We ran r2SCAN+U on monoclinic Fe2O(AsO4) [P2/c, #13] and found that its formation energy per atom is -1.56 eV/atom.

We ran r2SCAN+rVV10 on beta-tellurium(IV) oxide(001) surface [Pbca, #61] and found that its surface energy per unit area is 0.23 J/m².